DFT results

orthorhombic Si3GeSn2 (Imm2, orthorhombic), (100) slab, 8.2-Å-thick slab passivated with hydrogen / PET-OMat-S (machine-learned potential) / surface energy referenced to the bulk and molecular H2: 0.094 J m⁻²